Measurements on MnPt3 (Pm-3m) find an ordered moment of 3.64 μB (Cu3Au type, for Mn, ordered state). We ran r²SCAN+rVV10 on Cu3Au-type MnPt3 and found that its density of states within about 0.2 eV of the Fermi level is 0.674 states/eV per atom, its mean Fermi velocity is 4.938 10⁵ m/s, its spin polarisation near the Fermi level is 23.28 % and its largest spin moment on one atom is 4.016 μB.
When a (010) slab of NbMo2 [Fmmm, #69] (4.5 Å film) is calculated with r²SCAN, the density of states within about 0.2 eV of the Fermi level is 0.992 states/eV per atom.
When a (001) thin film of CuZr2 (about 11 Å thick, with Al for the outermost Zr) is calculated with optB86b-vdW, the density of states within about 0.2 eV of the Fermi level is 0.502 states/eV per atom.
We ran GGA-PBE on a (010) slab of orthorhombic Mo2NiB2 (6.7 Å film) and found that its density of states within about 0.2 eV of the Fermi level is 0.460 states/eV per atom.
We ran GGA-PBEsol on a (100) slab of PtNiGe [I-4m2, #119] (9.7 Å film) and found that its density of states within about 0.2 eV of the Fermi level is 0.551 states/eV per atom.
We ran LDA on a (010) slab of HfNbO4 [Pmmn, #59] (5.4 Å film) and found that its density of states within about 0.2 eV of the Fermi level is 0.338 states/eV per atom.
We ran LDA on AuInSn [C2/m, #12] and found that its density of states within about 0.2 eV of the Fermi level is 0.389 states/eV per atom.
We ran GGA-PBEsol on a (110) slab of L10 NiPd (9.4 Å film) and found that its density of states within about 0.2 eV of the Fermi level is 1.660 states/eV per atom, its spin polarisation near the Fermi level is -70.73 % and its largest spin moment on one atom is 0.896 μB.
We ran GGA-PBE on a (11-20) slab of CoAg [P-6m2, #187] (6.8 Å film) (remark: doubtful) and found that its density of states within about 0.2 eV of the Fermi level is 1.151 states/eV per atom.
We ran GGA-PBE on a (10-10) slab of hcp Ni [P6_3/mmc, #194] (17.2 Å film) and found that its density of states within about 0.2 eV of the Fermi level is 2.017 states/eV per atom, its spin polarisation near the Fermi level is -83.76 % and its largest spin moment on one atom is 0.720 μB.
When LiSc [P4/nmm, #129] is calculated with BLYP, the density of states within about 0.2 eV of the Fermi level is 1.204 states/eV per atom.
When a (11-20) slab of AlCu [P-6m2, #187] (5.5 Å film) is calculated with GGA-PBEsol (remark: doubtful), the density of states within about 0.2 eV of the Fermi level is 0.483 states/eV per atom.